Computed values

Ag6Ba4F19 (I23, cubic); r2SCAN; principal EFG component V_zz at the Ag site: 15.4 ×10²¹ V/m²; quadrupole asymmetry parameter for silver: 0.44; principal EFG component V_zz at the Ba site: -0.10 ×10²¹ V/m²; quadrupole asymmetry parameter for barium: 0.00; Ba quadrupolar coupling constant C_Q (absolute value): 0.576 MHz; highest ν_NQR(Ba): 0.288 MHz
Ga2Mg3 (P4/mbm, tetragonal); r2SCAN (remark: metallic, and in good metals electrons carry most of the heat); B/G: 2.19; longitudinal acoustic velocity: 4.85 km/s; transverse wave speed c_T: 2.58 km/s; mean acoustic wave velocity: 2.89 km/s; Debye temperature T_D: 318 K; κ_min: 0.76 W/(m K)
TlC3H2Se (P-1, triclinic); r2SCAN shifted to the HSE06 gap; calculated optical absorption onset relative to E_g: 0.17 eV; photon energy hν at the 10 per micron onset of direct absorption: 2.67 eV; α_dir(589 nm): 0.00 per μm; theoretical maximum power conversion efficiency of a 0.5 μm thick solar cell from direct absorption: 15.8 %
CaMnC (P4/nmm); r2SCAN+rVV10; real part ε_1 of the complex permittivity for 633 nm light: -3.9; absorptive part ε_2 of the complex permittivity for 633 nm light: 10
Ag5MgCa2 (I4/mmm, tetragonal); r2SCAN; nearest-neighbour spacing d(Ag–Ag): 2.89 Å; NN Mg–Ag separation: 2.89 Å; NN Ca–Ag separation: 3.11 Å
InZn3Ca (Cmme, orthorhombic); r2SCAN; interband imaginary permittivity ε″ at 0.5 eV: 68; interband imaginary permittivity ε″ at 0.75 eV: 35; interband imaginary permittivity ε″ at 1 eV: 22; interband imaginary permittivity ε″ at 1.25 eV: 18; interband imaginary permittivity ε″ at 1.5 eV: 20; interband imaginary permittivity ε″ at 2 eV: 15
Sn6Ir4Ba (I-42m, tetragonal); r2SCAN; free-carrier plasma frequency: 2.85 eV; rms band velocity at the Fermi level: 5.76 ×10⁵ m/s; interconnect figure of merit ρλ: 37.0 ×10⁻¹⁶ Ω m²; min. plasma freq.: 1.47 eV; ω_p,max: 3.33 eV; product of bulk resistivity and mean free path (ρ_0λ) along the optimal axis: 28.2 ×10⁻¹⁶ Ω m²
TaIr3Ba4O12 (R-3m, rhombohedral); r2SCAN shifted to the HSE06 gap; real part of the refractive index at 589 nm with the electric field perpendicular to c: 2.29; index of refraction for c-polarized light (589 nm): 4.55